bare (10-10) face of AlN, surface Al atom (bonded to 3 N, and to N of the adsorbate; level with the adsorbate-free surface's top heavy atom) beside reacted SiMe3(NHSiMe3) (split into C5H16NSi2 (on Al and N) and CH3 (on Al)), coverage 0.59 per nm²; r2SCAN ΔSCF on r2SCAN+rVV10 geometries (remark: its lab check passed, but had no case like this; its calibration, in a metal, may not carry over; other products may be lower); Al 2p3/2 binding energy (referenced to the vacuum level of the adsorbate-free surface, calibrated to one measured line): 77.83 eV
bare Al(111) surface, surface Al atom (bonded to 8 Al, and to N of the adsorbate; 0.1 Å above the adsorbate-free surface's top heavy atom; one of 2 alike) beside intact adsorbed NO, coverage 0.91 per nm²; r2SCAN ΔSCF on r2SCAN+rVV10 geometries (remark: its lab check passed, but had no case like this; at best metastable, as a reacted form is lower); binding energy of the Al 2p3/2 photoemission line (zero at the Fermi level, calibrated using one measured line): 72.75 eV; Al 2p3/2 core-level shift with respect to the substrate line: 0.10 eV; ΔBE_initial(Al 2p3/2) vs. substrate peak: -0.04 eV; final-state contribution to the Al 2p3/2 core-level shift relative to the substrate peak: 0.14 eV